DFT results

r2SCAN predicts that Na<sub>14</sub>Ba<sub>14</sub>CaN<sub>6</sub> (Fm-3m) (remark: metallic, and in good metals electrons carry most of the heat) has a ratio of bulk modulus to shear modulus of 1.71, a speed of sound (longitudinal) of 2.22 km s⁻¹, a transverse elastic wave velocity v<sub>t</sub> of 1.27 km s⁻¹, an average sound velocity of 1.42 km s⁻¹, a Θ<sub>D</sub> of 122 K and a κ<sub>ph</sub>,min of 0.22 W/(m K).

r2SCAN predicts that Mg<sub>3</sub>Ni (P4<sub>2</sub>/mnm) (remark: metallic, and in good metals electrons carry most of the heat) has a ratio of bulk modulus to shear modulus of 2.41, a speed of sound (longitudinal) of 5.55 km s⁻¹, a transverse elastic wave velocity v<sub>t</sub> of 2.87 km s⁻¹, an average sound velocity of 3.21 km s⁻¹, a Θ<sub>D</sub> of 355 K and a κ<sub>ph</sub>,min of 0.86 W/(m K).

r2SCAN predicts that Ti<sub>3</sub>VFe<sub>2</sub> (P4/mmm) (remark: metallic, and in good metals electrons carry most of the heat) has a ratio of bulk modulus to shear modulus of 1.85, a speed of sound (longitudinal) of 6.72 km s⁻¹, a transverse elastic wave velocity v<sub>t</sub> of 3.77 km s⁻¹, an average sound velocity of 4.19 km s⁻¹, a Θ<sub>D</sub> of 522 K and a κ<sub>ph</sub>,min of 1.4 W/(m K).

r2SCAN predicts that Na<sub>4</sub>ZrMo<sub>4</sub>O<sub>16</sub> (I4<sub>1</sub>/a) has a ratio of bulk modulus to shear modulus of 2.53, a speed of sound (longitudinal) of 4.64 km s⁻¹, a transverse elastic wave velocity v<sub>t</sub> of 2.36 km s⁻¹, an average sound velocity of 2.65 km s⁻¹, a Θ<sub>D</sub> of 325 K and a κ<sub>ph</sub>,min of 0.89 W/(m K).

r2SCAN+U gives Ca3Fe2Ge3O12 (Ia-3d) a ratio of bulk modulus to shear modulus of 1.85, a speed of sound (longitudinal) of 7.31 km s⁻¹, a transverse elastic wave velocity v<sub>t</sub> of 4.10 km s⁻¹, an average sound velocity of 4.56 km s⁻¹, a Θ<sub>D</sub> of 598 K and a κ<sub>ph</sub>,min of 1.7 W/(m K).

r2SCAN predicts that Mn<sub>3</sub>Ni<sub>5</sub> (Cmmm) (remark: metallic, and in good metals electrons carry most of the heat) has a ratio of bulk modulus to shear modulus of 1.76, a speed of sound (longitudinal) of 5.96 km s⁻¹, a transverse elastic wave velocity v<sub>t</sub> of 3.39 km s⁻¹, an average sound velocity of 3.77 km s⁻¹, a Θ<sub>D</sub> of 497 K and a κ<sub>ph</sub>,min of 1.4 W/(m K).

r2SCAN+U predicts that CrMoO<sub>4</sub> (Cmmm) has a ratio of bulk modulus to shear modulus of 1.99, a speed of sound (longitudinal) of 8.52 km s⁻¹, a transverse elastic wave velocity v<sub>t</sub> of 4.67 km s⁻¹, an average sound velocity of 5.21 km s⁻¹, a Θ<sub>D</sub> of 706 K and a κ<sub>ph</sub>,min of 2.1 W/(m K).

r2SCAN predicts that Sc<sub>5</sub>HfRu<sub>6</sub> (Immm) (remark: metallic, and in good metals electrons carry most of the heat) has a ratio of bulk modulus to shear modulus of 2.44, a speed of sound (longitudinal) of 5.39 km s⁻¹, a transverse elastic wave velocity v<sub>t</sub> of 2.77 km s⁻¹, an average sound velocity of 3.11 km s⁻¹, a Θ<sub>D</sub> of 364 K and a κ<sub>ph</sub>,min of 0.94 W/(m K).

r2SCAN gives LaY<sub>2</sub>Ag<sub>4</sub>Sn<sub>4</sub> (Immm) (remark: metallic, and in good metals electrons carry most of the heat) a ratio of bulk modulus to shear modulus of 1.91, a speed of sound (longitudinal) of 4.13 km s⁻¹, a transverse elastic wave velocity v<sub>t</sub> of 2.29 km s⁻¹, an average sound velocity of 2.55 km s⁻¹, a Θ<sub>D</sub> of 264 K and a κ<sub>ph</sub>,min of 0.58 W/(m K).

r2SCAN predicts that MgAuZn (P6<sub>3</sub>/mmc) (remark: metallic, and in good metals electrons carry most of the heat) has a ratio of bulk modulus to shear modulus of 2.55, a speed of sound (longitudinal) of 3.83 km s⁻¹, a transverse elastic wave velocity v<sub>t</sub> of 1.94 km s⁻¹, an average sound velocity of 2.18 km s⁻¹, a Θ<sub>D</sub> of 252 K and a κ<sub>ph</sub>,min of 0.65 W/(m K).

r2SCAN gives Sr<sub>2</sub>Pd<sub>6</sub>SnP (R-3m) (remark: metallic, and in good metals electrons carry most of the heat) a ratio of bulk modulus to shear modulus of 4.20, a speed of sound (longitudinal) of 4.00 km s⁻¹, a transverse elastic wave velocity v<sub>t</sub> of 1.70 km s⁻¹, an average sound velocity of 1.92 km s⁻¹, a Θ<sub>D</sub> of 206 K and a κ<sub>ph</sub>,min of 0.53 W/(m K).

r2SCAN gives Pt2InSb (P-6m2) (remark: metallic, and in good metals electrons carry most of the heat) a ratio of bulk modulus to shear modulus of 3.06, a speed of sound (longitudinal) of 3.99 km s⁻¹, a transverse elastic wave velocity v<sub>t</sub> of 1.90 km s⁻¹, an average sound velocity of 2.14 km s⁻¹, a Θ<sub>D</sub> of 233 K and a κ<sub>ph</sub>,min of 0.58 W/(m K).